At the binary-encounter-Bethe (BEB) theory on G0W0 levels//ωB97X-D3(BJ) level, gaseous SnH2(AsH3) (name: (arsine)dihydridotin) (remark: this method missed its lab check) shows a peak electron-impact TICS of 11.6 Å².
At the binary-encounter-Bethe (BEB) theory on G0W0 levels//ωB97X-D3(BJ) level, gaseous Zr(tBu)Cl3 (name: (tert-butyl)trichlorozirconium) (remark: not checked against measurements) shows a peak electron-impact TICS of 26.2 Å² and an electron energy at which the ionization cross section peaks of 70 eV.
At the binary-encounter-Bethe (BEB) theory on G0W0 levels//ωB97X-D3(BJ) level, gaseous Se(NHMe)2 (name: bis(methylamido)selenium) (remark: this method missed its lab check) shows a peak electron-impact TICS of 15.8 Å².
At the binary-encounter-Bethe (BEB) theory on G0W0 levels//ωB97X-D3(BJ) level, gaseous Mo(EtCp)2H (name: bis(ethylcyclopentadienyl)hydridomolybdenum) (remark: not checked against measurements) shows a peak electron-impact TICS of 44.6 Å² and an electron energy at which the ionization cross section peaks of 68 eV.
According to binary-encounter-Bethe (BEB) theory on G0W0 levels//ωB97X-D3(BJ), gaseous SiCl2(OEt) (name: dichloro(ethoxo)silicon) (remark: this method missed its lab check) has a peak electron-impact TICS of 16.9 Å².
At the binary-encounter-Bethe (BEB) theory on Hartree-Fock orbitals with an ωB97M-V threshold level, gaseous GaCl3(SMe2) (name: trichloro(dimethyl sulfide)gallium) (remark: this method missed its lab check) shows a peak electron-impact TICS of 20.2 Å².
At the binary-encounter-Bethe (BEB) theory on G0W0 levels//ωB97X-D3(BJ) level, gaseous Mo(OH)2 (name: dihydroxomolybdenum) (remark: not checked against measurements) shows a peak electron-impact TICS of 10.3 Å² and an electron energy at which the ionization cross section peaks of 78 eV.
At the binary-encounter-Bethe (BEB) theory on Hartree-Fock orbitals with an ωB97M-V threshold level, gaseous P(vinyl)3 (name: trivinylphosphine) (remark: this method missed its lab check) shows a peak electron-impact TICS of 17.9 Å².
At the binary-encounter-Bethe (BEB) theory on Hartree-Fock orbitals with an ωB97M-V threshold level, gaseous BaH (name: barium monohydride) (remark: this method missed its lab check; too low, as an outer core shell is left out) shows a peak electron-impact TICS of 9.22 Å².
According to binary-encounter-Bethe (BEB) theory on G0W0 levels//ωB97X-D3(BJ), gaseous SiO2 (name: silicon dioxide) (remark: this method missed its lab check) has a peak electron-impact TICS of 5.74 Å².
According to binary-encounter-Bethe (BEB) theory on Hartree-Fock orbitals with an ωB97M-V threshold, gaseous AlMe(NMe3) (name: methyl(trimethylamine)aluminium) (remark: this method missed its lab check) has a peak electron-impact TICS of 17.5 Å².
According to binary-encounter-Bethe (BEB) theory on Hartree-Fock orbitals with an ωB97M-V threshold, gaseous PCl2(OiPr) (name: dichloro(isopropoxy)phosphine) (remark: this method missed its lab check) has a peak electron-impact TICS of 17.7 Å².
According to binary-encounter-Bethe (BEB) theory on Hartree-Fock orbitals with an ωB97M-V threshold, gaseous NF2 (name: nitrogen difluoride) (remark: this method missed its lab check) has a peak electron-impact TICS of 3.49 Å².
At the binary-encounter-Bethe (BEB) theory on Hartree-Fock orbitals with an ωB97M-V threshold level, gaseous GaCl2(OMe) (name: dichloro(methoxo)gallium) (remark: this method missed its lab check) shows a peak electron-impact TICS of 12.5 Å².
At the binary-encounter-Bethe (BEB) theory on G0W0 levels//ωB97X-D3(BJ) level, gaseous C5F12 (name: perfluoropentane) (remark: this method missed its lab check) shows a peak electron-impact TICS of 20.5 Å².
At the binary-encounter-Bethe (BEB) theory on G0W0 levels//ωB97X-D3(BJ) level, gaseous InFBr2 (name: dibromofluoroindium) (remark: this method missed its lab check) shows a peak electron-impact TICS of 12.7 Å².
At the binary-encounter-Bethe (BEB) theory on G0W0 levels//ωB97X-D3(BJ) level, gaseous Mo(C2H4)(CO)5 (name: pentacarbonyl(ethylene)molybdenum) (remark: not checked against measurements) shows a peak electron-impact TICS of 26.8 Å² and an electron energy at which the ionization cross section peaks of 82 eV.
According to binary-encounter-Bethe (BEB) theory on Hartree-Fock orbitals with an ωB97M-V threshold, gaseous NMe (name: methylnitrogen) (remark: this method missed its lab check) has a peak electron-impact TICS of 4.55 Å².
At the binary-encounter-Bethe (BEB) theory on Hartree-Fock orbitals with an ωB97M-V threshold level, gaseous GeCl(NH2) (name: amidochlorogermanium) (remark: this method missed its lab check) shows a peak electron-impact TICS of 9.14 Å².
At the binary-encounter-Bethe (BEB) theory on G0W0 levels//ωB97X-D3(BJ) level, gaseous Mo(PMe3) (name: (trimethylphosphine)molybdenum) (remark: not checked against measurements; a ground state's spin is unsure) shows a peak electron-impact TICS of 22.0 Å² and an electron energy at which the ionization cross section peaks of 61 eV.
According to binary-encounter-Bethe (BEB) theory on G0W0 levels//ωB97X-D3(BJ), gaseous TaS2 (name: tantalum disulfide) (remark: not checked against measurements) has a peak electron-impact TICS of 14.4 Å² and an electron energy at which the ionization cross section peaks of 56 eV.
At the binary-encounter-Bethe (BEB) theory on G0W0 levels//ωB97X-D3(BJ) level, gaseous OsO3 (name: osmium trioxide) (remark: not checked against measurements) shows a peak electron-impact TICS of 8.85 Å² and an electron energy at which the ionization cross section peaks of 94 eV.
According to binary-encounter-Bethe (BEB) theory on G0W0 levels//ωB97X-D3(BJ), gaseous Ru(iPrCp) (name: (isopropylcyclopentadienyl)ruthenium) (remark: not checked against measurements) has a peak electron-impact TICS of 30.8 Å² and an electron energy at which the ionization cross section peaks of 68 eV.
At the binary-encounter-Bethe (BEB) theory on G0W0 levels//ωB97X-D3(BJ) level, gaseous AlMe(dmae) (name: (2-dimethylaminoethoxo)(methyl)aluminium) (remark: this method missed its lab check) shows a peak electron-impact TICS of 22.1 Å².